| Compound | Space group | System | Method | Calculated widest gap near the Fermi level [eV] | Calculated gap between filled and empty levels [eV] |
|---|---|---|---|---|---|
| orthorhombic MgPb2Sn2Se5 | Imm2 | neutral Se antisite on the Pb site (SePb) (site 2 of 2), 30-atom cell | r2SCAN+rVV10 | 0.350 | 0.350 |